DFT results

Task: estimate the vdW-DF result for NbMoAgAl₅ (Pmm2) (remark: doubtful: it includes the strain energy of another functional's geometry).
Answer: formation energy per atom -0.2 eV atom⁻¹

Q: What does PBEsol give for NbZr₂SiC₄ (P3m1)?
A: The formation energy per atom is 0.0 eV atom⁻¹.